First-principles data

formula & space group & functional & result \\
\hline
MgNi$_5$P & P4/mmm, No. 123 & r2SCAN meta-GGA & states at the Fermi level per eV per atom of its element (Ni 3d) 0.73; states at the Fermi level per eV per atom of its element (P 3p) 0.14 \\
VTe$_2$ & R$\bar{3}$m, No. 166 & r²SCAN+rVV10 & states at the Fermi level per eV per atom of its element (V 3d) 0.24; states at the Fermi level per eV per atom of its element (Te 5s) 0.001; states at the Fermi level per eV per atom of its element (Te 5p) 0.088 \\
Ca2GaBiSb & Pmmn & r²SCAN+rVV10 & states at the Fermi level per eV per atom of its element (Sb 5p) 0.13 \\
Bi$_7$Sb & Cm, No. 8 & r²SCAN+rVV10 & states at the Fermi level per eV per atom of its element (Bi 6s) 0.009; states at the Fermi level per eV per atom of its element (Bi 6p) 0.056; states at the Fermi level per eV per atom of its element (Sb 5s) 0.008; states at the Fermi level per eV per atom of its element (Sb 5p) 0.057 \\
LaAu5Ga2Sn & P4/mmm & r2SCAN meta-GGA & states at the Fermi level per eV per atom of its element (Sn 5p) 0.64 \\
Y4AuSeS2 & P2/m & r2SCAN meta-GGA & states at the Fermi level per eV per atom of its element (Y 4d) 0.83; states at the Fermi level per eV per atom of its element (Au 5d) 0.065; states at the Fermi level per eV per atom of its element (Se 4p) 0.089; states at the Fermi level per eV per atom of its element (S 3p) 0.099 \\
PtAsP & P2$_1$/c, No. 14 & r2SCAN meta-GGA & states at the Fermi level per eV per atom of its element (Pt 5d) 0.029; states at the Fermi level per eV per atom of its element (As 4s) 0.008; states at the Fermi level per eV per atom of its element (As 4p) 0.030; states at the Fermi level per eV per atom of its element (P 3p) 0.030 \\
WCr$_2$Al & Imm2, No. 44 & r2SCAN meta-GGA & states at the Fermi level per eV per atom of its element (W 5d) 0.024; states at the Fermi level per eV per atom of its element (Cr 3d) 0.028; states at the Fermi level per eV per atom of its element (Al 3p) 0.017 \\
Ni$_4$CuZn & Cmmm, No. 65 & r2SCAN meta-GGA & states at the Fermi level per eV per atom of its element (Ni 3d) 1.65; states at the Fermi level per eV per atom of its element (Cu 3d) 0.19; states at the Fermi level per eV per atom of its element (Zn 3d) 0.018 \\
Ni$_3$RhZn & P2$_1$/m, No. 11 & r2SCAN meta-GGA & states at the Fermi level per eV per atom of its element (Ni 3d) 0.94; states at the Fermi level per eV per atom of its element (Rh 4d) 0.93; states at the Fermi level per eV per atom of its element (Zn 3d) 0.018 \\
Mg$_2$Ir$_2$PdZn$_5$ & P4/mbm, No. 127 & r2SCAN meta-GGA & states at the Fermi level per eV per atom of its element (Ir 5d) 0.49; states at the Fermi level per eV per atom of its element (Pd 4d) 0.27; states at the Fermi level per eV per atom of its element (Zn 3d) 0.010 \\
Fe$_4$Rh$_5$Au & P4/mmm, No. 123 & r2SCAN meta-GGA & states at the Fermi level per eV per atom of its element (Fe 3d) 0.58; states at the Fermi level per eV per atom of its element (Rh 4d) 0.27; states at the Fermi level per eV per atom of its element (Au 5d) 0.16 \\
ZrTi2NiPd3As4 & Pm & r2SCAN meta-GGA & states at the Fermi level per eV per atom of its element (Zr 4d) 0.19; states at the Fermi level per eV per atom of its element (Ti 3d) 0.43; states at the Fermi level per eV per atom of its element (Ni 3d) 0.19; states at the Fermi level per eV per atom of its element (Pd 4d) 0.066; states at the Fermi level per eV per atom of its element (As 4s) 0.004; states at the Fermi level per eV per atom of its element (As 4p) 0.069 \\
La$_2$Zn$_7$Sn & P$\bar{4}$m2, No. 115 & r2SCAN meta-GGA & states at the Fermi level per eV per atom of its element (La 5d) 1.05; states at the Fermi level per eV per atom of its element (La 4f) 0.090; states at the Fermi level per eV per atom of its element (Zn 3d) 0.009; states at the Fermi level per eV per atom of its element (Sn 5s) 0.021; states at the Fermi level per eV per atom of its element (Sn 5p) 0.26 \\
AgIn$_5$Ga$_4$ & P4/mmm, No. 123 & r2SCAN meta-GGA & states at the Fermi level per eV per atom of its element (Ag 4d) 0.050; states at the Fermi level per eV per atom of its element (In 5s) 0.14; states at the Fermi level per eV per atom of its element (In 5p) 0.30; states at the Fermi level per eV per atom of its element (Ga 4s) 0.14; states at the Fermi level per eV per atom of its element (Ga 4p) 0.30 \\
MgAgGa & P$\bar{6}$m2, No. 187 & r2SCAN meta-GGA & states at the Fermi level per eV per atom of its element (Ag 4d) 0.052; states at the Fermi level per eV per atom of its element (Ga 4s) 0.067; states at the Fermi level per eV per atom of its element (Ga 4p) 0.50 \\